C16H18N4S2 (P21/c) by r2SCAN+rVV10 → mean Bader basin volume (C) 9.8 Å³, mean Bader basin volume (H) 6.2 Å³, mean Bader basin volume (N) 13.8 Å³, mean Bader basin volume (S) 30.1 Å³
LaSbTe (I4/mmm) by r2SCAN+rVV10 → mean Bader basin volume (La) 22.5 Å³, mean Bader basin volume (Sb) 32.1 Å³, mean Bader basin volume (Te) 38.6 Å³
potassium lutetium double molybdate (Pbcn) by r2SCAN meta-GGA → mean Bader basin volume (K) 20.6 Å³, mean Bader basin volume (Lu) 11.4 Å³, mean Bader basin volume (Mo) 9.9 Å³, mean Bader basin volume (O) 15.6 Å³
GdFeSb3 (Pbcm) by r2SCAN meta-GGA → mean Bader basin volume (Gd) 18.8 Å³, mean Bader basin volume (Fe) 13.3 Å³, mean Bader basin volume (Sb) 29.4 Å³